Computed values

Task: estimate the DFT-PBEsol result for Al (P = 5 GPa).
Answer: average DOS within approximately ±0.2 eV of the Fermi level 0.376 states/eV per atom, mean Fermi velocity ⟨v_F⟩ 14.69 10⁵ m/s and enthalpy relative to the bcc phase -110.3 meV/atom

When unstrained Fe3Ga (Fm-3m) is measured, the ordered moment is 1.5 μB (for Fe, 298 K, site A).
Task: estimate the r²SCAN+SOC result for L12 Fe3Ga ([111] axis strained uniaxially by -1.5%).
Answer: average DOS within approximately ±0.2 eV of the Fermi level 0.374 states/eV per atom, highest spin moment of any atom 2.504 μ_B and highest atom-resolved orbital moment m_L in absolute value 0.045 μ_B

Q: What does DFT-r2SCAN give for tetragonal PtPd3Ni4 (I4/mmm) (ε_biax = -1.5% in the (001) plane)?
A: The average DOS within approximately ±0.2 eV of the Fermi level is 1.179 states/eV per atom, the spin polarization P close to the Fermi level is -75.60 % and the highest spin moment of any atom is 0.876 μ_B.

Task: estimate the DFT (LDA) result for cubic HfFe5 (F-43m) (ε_biax = +1% in the (001) plane).
Answer: average DOS within approximately ±0.2 eV of the Fermi level 1.170 states/eV per atom, spin polarization P close to the Fermi level -29.54 %, highest spin moment of any atom 2.702 μ_B, magnetocrystalline anisotropy energy (positive for an easy axis) -0.011 meV/atom, magneto-crystalline anisotropy energy (MAE) per volume (positive values favour an easy axis) -0.141 MJ/m³ and atomic orbital magnetic moment (most magnetic element) 0.067 μ_B

Q: What does DFT-PBEsol give for orthorhombic VRh (Pmma)?
A: The average DOS within approximately ±0.2 eV of the Fermi level is 1.410 states/eV per atom and the mean Fermi velocity ⟨v_F⟩ is 2.800 10⁵ m/s.

Q: What does vdW-DF-C09 give for tetragonal Ir3Si (I4/mcm) (+4.5% biaxial strain parallel to (001), zero out-of-plane strain)?
A: The average DOS within approximately ±0.2 eV of the Fermi level is 0.843 states/eV per atom.

Task: estimate the HLE17 result for monoclinic PdWS2Se2 (C2/m).
Answer: average DOS within approximately ±0.2 eV of the Fermi level 0.587 states/eV per atom

Q: What does DFT-HSE06 give for orthorhombic HfFeH (Pmma)?
A: The average DOS within approximately ±0.2 eV of the Fermi level is 0.178 states/eV per atom, the spin polarization P close to the Fermi level is 67.07 % and the highest spin moment of any atom is 1.646 μ_B.